DFT results

| Crystal | Space group | Functional | Result | measured |
|---|---|---|---|---|
| CuAu(CN)2 | Immm | r²SCAN | theoretical density 5.42 g/cm^3; signed distance to the hull of all other phases (positive above) 322 meV atom⁻¹; atomisation energy per atom 5.06 eV per atom | - |
| Ba2PCl | R-3m | r²SCAN+rVV10 | theoretical density 4.07 g/cm^3; atomisation energy per atom 4.32 eV per atom | density = 4.01 g/cm³ (anti-α-NaFeO2 type) |
| Ag3AsS4 | Pmn21 | PBE | magnetic moment 0.00 Bohr magnetons per atom | - |
| YAu2Cd | Fm-3m | r²SCAN | heat of formation -0.72 eV per atom | - |
| Li7CuO5(O2)3 | Cm | PBE | heat of formation -1.07 eV per atom | - |
| Ti2CoAs2 | Pn-3m | PBE | heat of formation -0.57 eV per atom | - |
| Ba3AlS4Cl | Pnma | r²SCAN+rVV10 | theoretical density 4.06 g/cm^3; signed distance to the hull of all other phases (positive above) -37 meV atom⁻¹; atomisation energy per atom 5.01 eV per atom | - |
| MgBeSi2N4 | Pc | r²SCAN | theoretical density 3.18 g/cm^3; atomisation energy per atom 5.56 eV per atom | - |